Relaxed structures from a DFT study of these cases:
- the etch step (*Si)(*SiH)Si(OH)2 + H2O2(g) → (*Si)Si(OH)3 + *SiH(OH) (H2O2 breaking the Si-Si chain bond; once the site has reacted with 1 H2O) on Si(110), with one H on each top Si atom
- the etch step H2O2(g) → H2O (near the surface, with no covalent bond to it) + O (on the site's own Si and its neighbour Si), with the surface's Si-Si (the named bond) parted (the first reaction of H2O2 near the Si-Si chain bond of (*Si)(*SiH)Si(OH)2; once the site has reacted with 1 H2O) on Si(110), with one H on each top Si atom

They can include metastable forms, forms that only their symmetry keeps from distorting, and reference structures, such as a clean host or a free molecule. Many lattices were held, and may come from another functional. Learned potentials proposed many of the starting structures, and made any amorphous part.

A slab (28 H, 4 O and 60 Si atoms), relaxed in r2SCAN+rVV10 with the first 24 atoms held:
92
Lattice="11.531 0 0 0 10.8715 0 0 0 25" pbc="T T F"
H 0 0.874 6
H 3.844 0.874 6
H 7.687 0.874 6
H 1.922 3.203 6
H 5.766 3.203 6
H 9.609 3.203 6
H 0 6.309 6
H 3.844 6.309 6
H 7.687 6.309 6
H 1.922 8.639 6
H 5.766 8.639 6
H 9.609 8.639 6
Si 0 0 7.214
Si 3.844 0 7.214
Si 7.687 0 7.214
Si 1.922 4.077 7.214
Si 5.766 4.077 7.214
Si 9.609 4.077 7.214
Si 0 5.436 7.214
Si 3.844 5.436 7.214
Si 7.687 5.436 7.214
Si 1.922 9.513 7.214
Si 5.766 9.513 7.214
Si 9.609 9.513 7.214
Si 3.859 1.366 9.124
Si 7.673 1.37 9.123
Si 11.529 1.392 9.098
Si 1.937 2.716 9.112
Si 9.593 2.719 9.121
Si 3.86 6.784 9.129
Si 7.675 6.773 9.145
Si 11.529 6.79 9.112
Si 1.925 8.141 9.112
Si 9.603 8.141 9.116
Si 5.771 8.151 9.124
Si 5.764 2.746 9.204
Si 7.691 0.007 11.028
Si 11.529 0.054 11.005
Si 1.947 4.071 11.021
Si 9.596 4.061 11.047
Si 0.001 5.388 10.99
Si 5.774 9.521 11.031
Si 1.9 9.556 10.98
Si 9.629 9.555 10.986
Si 3.847 10.864 11.025
Si 3.86 5.432 11.058
Si 7.673 5.409 11.08
Si 5.759 4.038 11.243
Si 1.855 8.167 12.839
Si 0.009 1.42 12.925
Si 1.959 2.72 12.936
Si 11.519 6.77 12.852
Si 3.791 6.888 12.888
Si 7.704 6.855 12.919
Si 5.76 8.174 12.949
Si 9.654 8.165 12.85
Si 3.825 1.279 12.983
Si 7.702 1.31 12.982
Si 9.579 2.734 12.99
Si 5.753 2.599 13.238
H 5.096 4.979 14.707
Si 0.051 0.035 14.791
Si 1.937 4.128 14.8
Si 0.029 5.441 14.761
Si 3.751 5.601 14.812
Si 1.853 9.426 14.779
Si 9.754 9.483 14.766
Si 7.816 10.728 14.819
Si 9.629 4.119 14.894
Si 5.786 9.518 14.878
Si 3.762 10.726 14.859
Si 8.244 6.004 15.028
H 9.229 6.983 15.537
Si 5.702 2.814 15.68
H 8.113 0.66 16.05
H 0.038 0.845 16.047
H 1.774 3.312 16.035
H 0.071 6.319 15.97
H 3.75 6.448 16.039
H 1.766 8.54 15.979
H 3.5 0.668 16.076
H 9.73 3.305 16.136
H 5.791 8.613 16.08
H 9.87 8.752 16.057
O 7.022 6.059 16.173
H 6.502 6.872 16.225
O 5.78 1.302 16.334
O 4.287 3.365 16.313
O 6.98 3.542 16.351
H 6.862 4.499 16.539
H 6.654 1.128 16.708
H 3.871 2.722 16.899

A slab (28 H, 4 O and 60 Si atoms), relaxed in r2SCAN+rVV10 with the first 24 atoms held:
92
Lattice="11.531 0 0 0 10.8715 0 0 0 27.5" pbc="T T F"
H 0 0.874 6
H 3.844 0.874 6
H 7.687 0.874 6
H 1.922 3.203 6
H 5.766 3.203 6
H 9.609 3.203 6
H 0 6.309 6
H 3.844 6.309 6
H 7.687 6.309 6
H 1.922 8.639 6
H 5.766 8.639 6
H 9.609 8.639 6
Si 0 0 7.214
Si 3.844 0 7.214
Si 7.687 0 7.214
Si 1.922 4.077 7.214
Si 5.766 4.077 7.214
Si 9.609 4.077 7.214
Si 0 5.436 7.214
Si 3.844 5.436 7.214
Si 7.687 5.436 7.214
Si 1.922 9.513 7.214
Si 5.766 9.513 7.214
Si 9.609 9.513 7.214
Si 3.854 1.365 9.125
Si 7.681 1.362 9.134
Si 11.516 1.373 9.113
Si 1.923 2.706 9.118
Si 9.597 2.721 9.118
Si 0.005 6.794 9.121
Si 3.853 6.792 9.118
Si 7.684 6.787 9.135
Si 9.609 8.145 9.121
Si 1.928 8.154 9.123
Si 5.771 8.155 9.124
Si 5.764 2.732 9.161
Si 3.863 0.023 11.05
Si 11.509 0.023 11.025
Si 1.931 4.058 11.033
Si 9.604 4.065 11.042
Si 0.009 5.407 11.018
Si 3.842 5.424 11.027
Si 5.778 9.525 11.033
Si 9.605 9.503 11.034
Si 1.909 9.581 10.991
Si 7.699 0.006 11.056
Si 5.768 4.057 11.133
Si 7.679 5.416 11.055
Si 3.759 6.912 12.827
Si 0.011 6.797 12.897
Si 9.598 8.09 12.914
Si 1.86 8.243 12.884
Si 5.744 8.152 12.931
Si 7.713 1.314 13.018
Si 0.017 1.36 12.96
Si 3.882 1.356 12.997
Si 1.953 2.707 12.96
Si 9.623 2.707 12.963
Si 7.646 6.758 12.975
Si 5.812 2.71 13.109
H 5.076 5.163 14.648
Si 1.965 4.111 14.835
Si 9.692 4.147 14.815
Si 0.07 5.47 14.819
Si 3.673 5.689 14.772
Si 9.662 9.411 14.82
Si 7.743 5.455 14.943
Si 1.914 9.52 14.852
Si 5.762 9.455 14.872
Si 7.738 10.708 14.873
Si 3.858 10.823 14.878
Si 11.519 10.842 14.851
Si 6.175 3.706 15.284
H 9.762 3.272 16.038
H 0.057 6.33 16.04
H 3.652 6.538 15.987
H 9.703 8.545 16.038
H 1.893 8.6 16.028
H 3.85 0.806 16.107
H 11.464 0.827 16.076
H 8.024 2.633 16.121
H 1.975 3.313 16.094
H 7.901 6.388 16.097
H 5.739 8.552 16.061
H 7.844 0.504 16.193
O 7.067 2.661 16.224
O 4.837 3.618 16.308
H 4.968 2.865 16.901
H 4.524 4.848 17.674
O 5.708 6.291 17.682
O 4.616 5.573 18.324
H 6.413 6.146 18.329

A slab (28 H, 4 O and 60 Si atoms), relaxed in r2SCAN+rVV10 with the first 24 atoms held:
92
Lattice="11.531 0 0 0 10.8715 0 0 0 27.5" pbc="T T F"
H 0 0.874 6
H 3.844 0.874 6
H 7.687 0.874 6
H 1.922 3.203 6
H 5.766 3.203 6
H 9.609 3.203 6
H 0 6.309 6
H 3.844 6.309 6
H 7.687 6.309 6
H 1.922 8.639 6
H 5.766 8.639 6
H 9.609 8.639 6
Si 0 0 7.214
Si 3.844 0 7.214
Si 7.687 0 7.214
Si 1.922 4.077 7.214
Si 5.766 4.077 7.214
Si 9.609 4.077 7.214
Si 0 5.436 7.214
Si 3.844 5.436 7.214
Si 7.687 5.436 7.214
Si 1.922 9.513 7.214
Si 5.766 9.513 7.214
Si 9.609 9.513 7.214
Si 3.854 1.365 9.13
Si 7.675 1.364 9.13
Si 11.521 1.381 9.106
Si 1.928 2.711 9.119
Si 9.595 2.718 9.116
Si 0.007 6.791 9.119
Si 3.854 6.785 9.123
Si 7.68 6.785 9.134
Si 9.609 8.138 9.111
Si 1.931 8.153 9.124
Si 5.765 8.155 9.126
Si 5.762 2.739 9.173
Si 11.513 0.029 11.009
Si 1.937 4.057 11.039
Si 9.604 4.06 11.04
Si 0.01 5.398 11.009
Si 3.845 5.428 11.043
Si 5.762 9.523 11.037
Si 9.612 9.521 10.998
Si 1.908 9.58 10.993
Si 7.691 10.863 11.037
Si 3.855 0.034 11.067
Si 7.683 5.416 11.054
Si 5.773 4.055 11.163
Si 0.018 1.353 12.949
Si 7.673 6.807 12.934
Si 11.524 6.796 12.873
Si 3.752 6.912 12.851
Si 9.618 8.128 12.87
Si 1.852 8.233 12.88
Si 5.743 8.156 12.941
Si 7.728 1.268 13.007
Si 3.876 1.361 13.03
Si 1.934 2.712 12.972
Si 9.61 2.684 12.95
Si 5.847 2.667 13.13
H 4.686 4.63 14.196
Si 3.621 5.537 14.694
Si 1.806 4.116 14.845
Si 9.616 4.106 14.81
Si 11.482 5.483 14.797
Si 9.699 9.406 14.803
Si 1.919 9.499 14.846
Si 0.009 10.845 14.843
Si 5.783 9.449 14.889
Si 7.772 10.687 14.877
Si 3.863 10.795 14.896
Si 7.911 5.686 14.982
Si 5.945 3.487 15.385
O 6.519 5.02 15.57
H 4.003 6.202 15.964
H 11.46 6.344 16.017
H 8.328 6.686 15.997
H 9.782 8.541 16.014
H 1.892 8.566 16.015
H 11.483 0.83 16.067
H 1.785 3.318 16.101
H 9.679 3.277 16.063
H 5.762 8.534 16.071
H 7.923 0.501 16.181
H 3.823 0.73 16.151
O 4.511 3.331 16.173
O 6.882 2.526 16.323
H 7.842 2.582 16.272
H 4.571 2.755 16.943
H 5.976 5.903 17.288
O 5.876 6.392 18.115
H 4.933 6.355 18.297

A slab (28 H, 4 O and 60 Si atoms), relaxed in r2SCAN+rVV10 with the first 24 atoms held:
92
Lattice="11.531 0 0 0 10.8715 0 0 0 27.5" pbc="T T F"
H 0 0.874 6
H 3.844 0.874 6
H 7.687 0.874 6
H 1.922 3.203 6
H 5.766 3.203 6
H 9.609 3.203 6
H 0 6.309 6
H 3.844 6.309 6
H 7.687 6.309 6
H 1.922 8.639 6
H 5.766 8.639 6
H 9.609 8.639 6
Si 0 0 7.214
Si 3.844 0 7.214
Si 7.687 0 7.214
Si 1.922 4.077 7.214
Si 5.766 4.077 7.214
Si 9.609 4.077 7.214
Si 0 5.436 7.214
Si 3.844 5.436 7.214
Si 7.687 5.436 7.214
Si 1.922 9.513 7.214
Si 5.766 9.513 7.214
Si 9.609 9.513 7.214
Si 3.853 1.365 9.123
Si 7.68 1.363 9.131
Si 11.515 1.377 9.112
Si 1.924 2.709 9.119
Si 9.595 2.723 9.119
Si 0.006 6.792 9.119
Si 3.854 6.788 9.123
Si 7.684 6.785 9.136
Si 9.611 8.142 9.117
Si 1.928 8.152 9.122
Si 5.77 8.154 9.126
Si 5.763 2.734 9.163
Si 3.859 0.021 11.046
Si 11.509 0.028 11.023
Si 1.935 4.061 11.035
Si 9.604 4.067 11.043
Si 0.011 5.405 11.015
Si 3.845 5.433 11.042
Si 5.776 9.524 11.037
Si 9.61 9.499 11.026
Si 1.905 9.581 10.987
Si 7.703 10.866 11.043
Si 5.769 4.054 11.14
Si 7.676 5.418 11.058
Si 3.746 6.927 12.845
Si 0.007 6.792 12.892
Si 9.595 8.083 12.902
Si 1.848 8.248 12.882
Si 5.737 8.164 12.946
Si 3.876 1.35 12.992
Si 7.729 1.299 13
Si 0.021 1.36 12.964
Si 1.954 2.713 12.964
Si 9.626 2.709 12.964
Si 7.637 6.763 12.978
Si 5.824 2.675 13.097
H 5.029 4.992 14.325
Si 3.729 5.618 14.741
Si 1.956 4.116 14.845
Si 9.677 4.15 14.822
Si 0.058 5.472 14.819
Si 9.672 9.395 14.811
Si 1.917 9.517 14.85
Si 7.717 5.442 14.933
Si 5.758 9.484 14.887
Si 7.757 10.702 14.858
Si 3.846 10.842 14.889
Si 11.52 10.836 14.853
Si 6.146 3.698 15.254
H 9.735 3.274 16.045
H 0.037 6.345 16.031
H 3.948 6.407 15.98
H 9.71 8.53 16.029
H 1.898 8.584 16.018
H 3.809 0.845 16.096
H 11.451 0.817 16.08
H 7.993 2.622 16.106
H 1.97 3.31 16.098
H 7.812 6.342 16.124
H 5.748 8.584 16.078
H 7.922 0.517 16.165
O 7.039 2.671 16.247
O 4.817 3.753 16.234
H 4.839 3.154 17.01
H 6.402 1.461 17.328
O 5.869 0.94 17.975
O 4.866 1.934 18.321
H 5.196 2.239 19.177

A slab (28 H, 4 O and 60 Si atoms), relaxed in r2SCAN+rVV10 with the first 24 atoms held:
92
Lattice="11.531 0 0 0 10.8715 0 0 0 27.5" pbc="T T F"
H 0 0.874 6
H 3.844 0.874 6
H 7.687 0.874 6
H 1.922 3.203 6
H 5.766 3.203 6
H 9.609 3.203 6
H 0 6.309 6
H 3.844 6.309 6
H 7.687 6.309 6
H 1.922 8.639 6
H 5.766 8.639 6
H 9.609 8.639 6
Si 0 0 7.214
Si 3.844 0 7.214
Si 7.687 0 7.214
Si 1.922 4.077 7.214
Si 5.766 4.077 7.214
Si 9.609 4.077 7.214
Si 0 5.436 7.214
Si 3.844 5.436 7.214
Si 7.687 5.436 7.214
Si 1.922 9.513 7.214
Si 5.766 9.513 7.214
Si 9.609 9.513 7.214
Si 3.853 1.365 9.124
Si 7.68 1.363 9.132
Si 11.515 1.376 9.112
Si 1.923 2.708 9.119
Si 9.596 2.723 9.119
Si 0.006 6.792 9.12
Si 3.854 6.789 9.122
Si 7.685 6.785 9.136
Si 9.611 8.142 9.117
Si 1.928 8.153 9.122
Si 5.77 8.154 9.124
Si 5.763 2.734 9.162
Si 3.859 0.021 11.048
Si 11.509 0.029 11.024
Si 1.934 4.06 11.035
Si 9.606 4.066 11.044
Si 0.011 5.407 11.018
Si 3.842 5.431 11.04
Si 5.776 9.524 11.034
Si 9.611 9.5 11.027
Si 1.904 9.582 10.988
Si 7.704 10.867 11.046
Si 5.768 4.055 11.137
Si 7.679 5.416 11.056
Si 3.741 6.923 12.844
Si 0.007 6.794 12.896
Si 9.594 8.086 12.905
Si 5.737 8.151 12.931
Si 1.848 8.251 12.885
Si 7.728 1.299 13.004
Si 0.02 1.361 12.965
Si 3.878 1.353 12.994
Si 1.953 2.714 12.966
Si 9.625 2.709 12.968
Si 7.641 6.759 12.975
Si 5.825 2.678 13.093
H 5.032 4.997 14.31
Si 3.733 5.616 14.742
Si 1.957 4.118 14.846
Si 9.675 4.15 14.826
Si 0.058 5.472 14.822
Si 9.671 9.4 14.815
Si 7.717 5.444 14.933
Si 1.92 9.521 14.855
Si 5.763 9.467 14.864
Si 7.751 10.7 14.862
Si 3.858 10.836 14.886
Si 11.521 10.839 14.856
Si 6.144 3.702 15.246
H 9.729 3.274 16.049
H 0.037 6.345 16.034
H 3.955 6.409 15.976
H 9.711 8.532 16.031
H 1.902 8.588 16.023
H 3.861 0.826 16.107
H 11.452 0.821 16.082
H 7.981 2.607 16.106
H 1.971 3.311 16.098
H 7.809 6.345 16.122
H 5.748 8.572 16.06
H 7.869 0.502 16.181
O 7.025 2.655 16.225
O 4.807 3.77 16.217
H 4.833 3.195 17.011
H 6.169 1.937 17.61
O 5.37 1.89 18.184
O 5.817 2.686 19.319
H 5.852 2 19.999

A slab (28 H, 4 O and 60 Si atoms), relaxed in r2SCAN+rVV10 with the first 24 atoms held:
92
Lattice="11.531 0 0 0 10.8715 0 0 0 27.5" pbc="T T F"
H 0 0.874 6
H 3.844 0.874 6
H 7.687 0.874 6
H 1.922 3.203 6
H 5.766 3.203 6
H 9.609 3.203 6
H 0 6.309 6
H 3.844 6.309 6
H 7.687 6.309 6
H 1.922 8.639 6
H 5.766 8.639 6
H 9.609 8.639 6
Si 0 0 7.214
Si 3.844 0 7.214
Si 7.687 0 7.214
Si 1.922 4.077 7.214
Si 5.766 4.077 7.214
Si 9.609 4.077 7.214
Si 0 5.436 7.214
Si 3.844 5.436 7.214
Si 7.687 5.436 7.214
Si 1.922 9.513 7.214
Si 5.766 9.513 7.214
Si 9.609 9.513 7.214
Si 3.853 1.366 9.124
Si 7.681 1.364 9.131
Si 11.514 1.377 9.111
Si 1.923 2.709 9.119
Si 9.596 2.723 9.119
Si 0.006 6.792 9.12
Si 3.853 6.789 9.121
Si 7.684 6.785 9.136
Si 9.611 8.142 9.117
Si 1.928 8.153 9.122
Si 5.771 8.154 9.124
Si 5.763 2.734 9.164
Si 3.858 0.021 11.048
Si 11.508 0.03 11.024
Si 1.933 4.06 11.035
Si 9.606 4.065 11.045
Si 0.01 5.407 11.018
Si 3.842 5.43 11.038
Si 5.777 9.526 11.032
Si 9.611 9.5 11.027
Si 1.904 9.583 10.987
Si 7.705 10.867 11.043
Si 5.769 4.055 11.142
Si 7.679 5.416 11.056
Si 3.742 6.93 12.835
Si 0.006 6.797 12.896
Si 9.594 8.091 12.907
Si 5.739 8.153 12.928
Si 1.847 8.253 12.883
Si 7.73 1.296 13.003
Si 0.019 1.361 12.967
Si 3.875 1.351 12.997
Si 1.952 2.714 12.967
Si 9.625 2.711 12.97
Si 7.643 6.761 12.974
Si 5.825 2.67 13.097
H 5.016 4.968 14.284
Si 3.735 5.614 14.723
Si 1.953 4.123 14.845
Si 9.677 4.152 14.828
Si 0.056 5.477 14.822
Si 9.67 9.402 14.82
Si 7.717 5.445 14.93
Si 1.918 9.519 14.856
Si 5.763 9.467 14.862
Si 7.749 10.703 14.865
Si 3.857 10.832 14.887
Si 11.521 10.84 14.859
Si 6.159 3.692 15.249
H 0.037 6.35 16.034
H 3.976 6.403 15.958
H 9.71 8.531 16.034
H 1.901 8.583 16.021
H 3.858 0.823 16.107
H 11.457 0.824 16.083
H 7.98 2.592 16.107
H 1.976 3.32 16.099
H 9.737 3.279 16.051
H 7.801 6.345 16.121
H 5.749 8.569 16.056
H 7.852 0.521 16.175
O 4.822 3.788 16.23
O 7.031 2.676 16.263
H 4.936 3.348 17.1
H 6.517 2.834 18.104
H 5.652 5.005 18.114
O 5.815 3.201 18.68
O 6.251 4.587 18.756

A slab (28 H, 4 O and 60 Si atoms), relaxed in r2SCAN+rVV10 with the first 24 atoms held:
92
Lattice="11.531 0 0 0 10.8715 0 0 0 27.5" pbc="T T F"
H 0 0.874 6
H 3.844 0.874 6
H 7.687 0.874 6
H 1.922 3.203 6
H 5.766 3.203 6
H 9.609 3.203 6
H 0 6.309 6
H 3.844 6.309 6
H 7.687 6.309 6
H 1.922 8.639 6
H 5.766 8.639 6
H 9.609 8.639 6
Si 0 0 7.214
Si 3.844 0 7.214
Si 7.687 0 7.214
Si 1.922 4.077 7.214
Si 5.766 4.077 7.214
Si 9.609 4.077 7.214
Si 0 5.436 7.214
Si 3.844 5.436 7.214
Si 7.687 5.436 7.214
Si 1.922 9.513 7.214
Si 5.766 9.513 7.214
Si 9.609 9.513 7.214
Si 3.854 1.367 9.123
Si 7.681 1.364 9.134
Si 11.512 1.378 9.11
Si 1.922 2.706 9.117
Si 9.596 2.725 9.124
Si 0.004 6.79 9.119
Si 3.854 6.789 9.121
Si 7.685 6.782 9.136
Si 9.61 8.142 9.118
Si 1.927 8.152 9.121
Si 5.773 8.153 9.123
Si 5.764 2.735 9.164
Si 3.862 0.022 11.044
Si 11.505 0.032 11.022
Si 1.929 4.056 11.033
Si 0.007 5.405 11.016
Si 3.838 5.425 11.035
Si 5.78 9.526 11.029
Si 9.609 9.502 11.026
Si 1.904 9.592 10.978
Si 7.706 0.001 11.053
Si 5.769 4.054 11.143
Si 9.607 4.055 11.061
Si 7.684 5.409 11.054
Si 3.73 6.935 12.822
Si 0.01 6.804 12.884
Si 5.74 8.131 12.909
Si 9.592 8.09 12.904
Si 1.843 8.262 12.868
Si 3.878 1.349 12.993
Si 7.731 1.303 13.018
Si 0.012 1.357 12.967
Si 1.949 2.703 12.961
Si 9.628 2.718 13.006
Si 7.65 6.747 12.972
Si 5.824 2.674 13.101
H 5.047 5.007 14.276
Si 3.743 5.599 14.692
Si 1.955 4.121 14.825
Si 0.063 5.483 14.8
Si 5.748 9.433 14.842
Si 9.664 9.398 14.824
Si 1.911 9.515 14.847
Si 9.698 4.14 14.883
Si 7.745 5.446 14.937
Si 7.726 10.676 14.854
Si 3.855 10.819 14.875
Si 11.516 10.837 14.861
Si 6.217 3.667 15.253
H 3.958 6.374 15.949
H 0.084 6.364 16.011
H 5.731 8.54 16.044
H 9.691 8.526 16.038
H 1.904 8.574 16.01
H 3.875 0.8 16.104
H 11.458 0.818 16.088
O 7.289 2.754 16.126
H 1.978 3.327 16.087
H 9.848 3.316 16.114
H 7.825 6.389 16.093
H 7.798 0.43 16.206
O 4.848 3.615 16.194
H 6.964 1.929 16.503
H 4.97 3.84 17.129
H 4.107 5.789 17.929
O 5.991 5.779 17.865
O 4.754 5.324 18.487
H 6.33 6.375 18.548

A slab (28 H, 4 O and 60 Si atoms), relaxed in r2SCAN+rVV10 with the first 24 atoms held:
92
Lattice="11.531 0 0 0 10.8715 0 0 0 25" pbc="T T F"
H 0 0.874 6
H 3.844 0.874 6
H 7.687 0.874 6
H 1.922 3.203 6
H 5.766 3.203 6
H 9.609 3.203 6
H 0 6.309 6
H 3.844 6.309 6
H 7.687 6.309 6
H 1.922 8.639 6
H 5.766 8.639 6
H 9.609 8.639 6
Si 0 0 7.214
Si 3.844 0 7.214
Si 7.687 0 7.214
Si 1.922 4.077 7.214
Si 5.766 4.077 7.214
Si 9.609 4.077 7.214
Si 0 5.436 7.214
Si 3.844 5.436 7.214
Si 7.687 5.436 7.214
Si 1.922 9.513 7.214
Si 5.766 9.513 7.214
Si 9.609 9.513 7.214
Si 0.009 1.393 9.098
Si 3.858 1.367 9.128
Si 7.669 1.372 9.123
Si 1.942 2.72 9.119
Si 9.597 2.711 9.113
Si 0.001 6.791 9.112
Si 3.857 6.773 9.143
Si 7.671 6.779 9.126
Si 1.929 8.14 9.114
Si 9.602 8.145 9.113
Si 5.762 8.154 9.128
Si 5.762 2.747 9.205
Si 3.836 0.015 11.046
Si 7.675 0.029 11.044
Si 0.015 0.055 11.005
Si 9.596 4.056 11.031
Si 0.006 5.375 10.981
Si 7.671 5.408 11.042
Si 1.911 9.547 10.988
Si 5.758 9.538 11.031
Si 9.627 9.592 10.959
Si 1.941 4.046 11.054
Si 3.857 5.409 11.075
Si 5.757 4.024 11.254
Si 0.003 6.777 12.823
Si 7.761 6.934 12.809
Si 1.887 8.148 12.844
Si 9.696 8.193 12.791
Si 3.824 6.846 12.919
Si 5.771 8.174 12.931
Si 3.816 1.285 13.031
Si 7.69 1.329 13.014
Si -0.001 1.374 12.956
Si 1.933 2.718 13.005
Si 9.598 2.716 12.965
Si 5.732 2.626 13.295
H 6.629 4.693 14.16
Si 7.767 5.534 14.62
Si 9.617 4.148 14.824
Si 11.5 5.504 14.762
Si 1.845 9.4 14.795
Si 9.707 9.39 14.761
Si 7.815 10.711 14.829
Si 0.006 10.832 14.824
Si 1.858 4.158 14.868
Si 5.795 9.495 14.874
Si 3.766 10.686 14.88
Si 3.594 5.727 14.954
H 4.943 5.214 15.284
Si 5.596 2.856 15.755
H 9.721 8.47 15.939
H 11.502 6.399 15.959
H 3.282 6.726 16.014
H 1.744 8.524 15.997
H 8.149 0.602 16.074
H 11.524 0.78 16.074
H 1.605 3.38 16.11
H 9.589 3.352 16.084
O 7.404 6.252 16.089
H 6.909 7.083 16.051
H 5.808 8.567 16.06
H 3.56 0.553 16.154
O 4.05 3.128 16.238
O 5.865 1.356 16.377
O 6.681 3.742 16.574
H 6.751 1.247 16.744
H 3.683 2.381 16.725
H 6.672 4.712 16.657

A slab (28 H, 4 O and 60 Si atoms), relaxed in r2SCAN+rVV10 with the first 24 atoms held:
92
Lattice="11.531 0 0 0 10.8715 0 0 0 25" pbc="T T F"
H 0 0.874 6
H 3.844 0.874 6
H 7.687 0.874 6
H 1.922 3.203 6
H 5.766 3.203 6
H 9.609 3.203 6
H 0 6.309 6
H 3.844 6.309 6
H 7.687 6.309 6
H 1.922 8.639 6
H 5.766 8.639 6
H 9.609 8.639 6
Si 0 0 7.214
Si 3.844 0 7.214
Si 7.687 0 7.214
Si 1.922 4.077 7.214
Si 5.766 4.077 7.214
Si 9.609 4.077 7.214
Si 0 5.436 7.214
Si 3.844 5.436 7.214
Si 7.687 5.436 7.214
Si 1.922 9.513 7.214
Si 5.766 9.513 7.214
Si 9.609 9.513 7.214
Si 0.011 1.393 9.098
Si 3.858 1.366 9.13
Si 7.668 1.371 9.124
Si 1.943 2.72 9.119
Si 9.598 2.709 9.111
Si 0.001 6.792 9.111
Si 3.856 6.772 9.144
Si 7.669 6.781 9.125
Si 1.93 8.14 9.115
Si 9.602 8.145 9.111
Si 5.76 8.155 9.13
Si 5.763 2.747 9.204
Si 7.67 0.025 11.043
Si 0.018 0.052 11.002
Si 9.596 4.055 11.025
Si 0.006 5.375 10.979
Si 7.673 5.408 11.039
Si 1.914 9.545 10.991
Si 5.754 9.533 11.037
Si 9.627 9.596 10.953
Si 3.837 0.017 11.052
Si 1.94 4.045 11.055
Si 3.855 5.41 11.078
Si 5.758 4.029 11.25
Si 0.003 6.776 12.822
Si 7.76 6.935 12.804
Si 1.891 8.145 12.849
Si 9.696 8.189 12.779
Si 9.595 2.704 12.949
Si 3.828 6.84 12.928
Si 5.771 8.174 12.942
Si 3.814 1.294 13.035
Si 7.685 1.324 13.012
Si -0.001 1.37 12.952
Si 1.929 2.722 13.009
Si 5.734 2.633 13.286
H 6.572 4.785 14.267
Si 7.776 5.559 14.633
Si 9.694 9.397 14.742
Si 9.602 4.132 14.802
Si 11.483 5.493 14.754
Si 1.845 9.407 14.795
Si 7.795 10.708 14.831
Si 0.001 10.83 14.823
Si 1.849 4.16 14.875
Si 5.786 9.477 14.896
Si 3.772 10.688 14.877
Si 3.568 5.746 14.975
H 4.904 5.248 15.368
Si 5.586 2.878 15.744
H 9.707 8.468 15.923
H 11.468 6.387 15.955
H 3.207 6.763 16.001
H 1.739 8.539 16.003
H 8.157 0.59 16.075
H 11.51 0.778 16.073
H 9.57 3.344 16.068
H 1.584 3.382 16.116
O 7.392 6.299 16.084
H 5.791 8.563 16.076
H 3.561 0.544 16.16
O 4.026 3.104 16.202
O 5.885 1.376 16.344
H 7.956 7.022 16.376
H 3.659 2.32 16.63
O 6.636 3.771 16.606
H 6.762 1.283 16.735
H 6.623 4.734 16.705
